Compound, Theory, Remark, Segregation energy from its most stable site in bulk Mo (negative if bound) [eV]
Ti diffusion along the Σ11 (332)[1-10] symmetric tilt grain boundary in bcc Mo, GGA-PBEsol, the same calculation in r2SCAN missed its lab check, 0.10